DFT results

Formula  Space group  Case  Method  Remark  Result
SnGe3  #156  +3% shear strain between [1-100] and [0001]  DFT (PBE)  -  D(E) averaged from about 0.2 eV below to about 0.2 eV above E_F 0.086 states/eV per atom; E_strained − E_unstrained 2.139 meV per atom; shear stress 0.847 GPa
TiPt2S2Se4  -  atomically thin sheet, +2% uniaxial strain along a shortest lattice vector  SCAN  -  conduction-band effective mass 1.13 m0
zinc-blende InBi  -  +3% biaxial strain in the (110) plane, other dimensions held  DFT (PBE)  doubtful  D(E) averaged from about 0.2 eV below to about 0.2 eV above E_F 0.105 states/eV per atom
Ca2ScTaO6  I4/m  -  DFT (PBE)  -  crystallographic density D_x 5.268 g/cc; mean nearest-neighbor separation 2.098 Å; unit-cell parameter a 5.593 Å; cell length c 8.102 Å; average distance from the Sc site to its 6 nearest neighbors 2.093 Å
TiMoN  I41md  -  DFT-LDA  doubtful: it includes the strain energy of another functional's geometry  formation energy from the elements -1.12 eV per atom
Y2AlBN4  #8  at 2.5 GPa  MACE-MPA-0 (machine-learned potential)  -  volume per atom 13.1 Å3/atom
Ti6GaSb  #187  -  PET-OMat-S (machine-learned potential)  -  C11 -20.74 GPa; C12 289.9 GPa; C13 72.79 GPa; C33 202.9 GPa; C44 37.70 GPa
SnSiO4  #4  -  r2SCAN+D3(BJ)  doubtful  hole conductivity effective mass (directional harmonic mean) 4.767 m0